DFT results

## hexagonal NiSe [P63/mmc]
PBEsol results
density of states within about 0.2 eV of the Fermi energy: 0.619 states/eV per atom
Voigt–Reuss–Hill shear modulus: 30.17 GPa
Hill Young's modulus E_H: 84.37 GPa
elastic constant C11: 188.7 GPa
elastic constant C12: 130.6 GPa
elastic constant C13: 100.6 GPa

## B2 YMg [Pm-3m]
PBEsol results
density of states within about 0.2 eV of the Fermi energy: 1.240 states/eV per atom
mean magnitude of the group velocity on the Fermi surface: 2.918 10⁵ m/s
free-carrier plasma energy averaged over all directions: 3.785 eV
orientationally averaged ρλ figure of merit: 11.25 10⁻¹⁶ Ω m²

## Ga₂Y [P6/mmm], biaxially strained by -1.5% in the (11-20) plane
PBEsol results
remark: doubtful: the average over energy may be far from the value at the Fermi level itself, and can even change the other way
density of states within about 0.2 eV of the Fermi energy: 0.425 states/eV per atom

## cubic zirconium(IV) carbide, biaxially strained by -1.5% in the (001) plane
PBEsol results
density of states within about 0.2 eV of the Fermi energy: 0.149 states/eV per atom
free-carrier plasma energy averaged over all directions: 3.250 eV
ħω_p,ab: 3.278 eV
intraband plasma energy for polarisation parallel to the c axis: 3.194 eV
orientationally averaged ρλ figure of merit: 30.23 10⁻¹⁶ Ω m²
resistivity–mean free path product in the basal plane: 30.19 10⁻¹⁶ Ω m²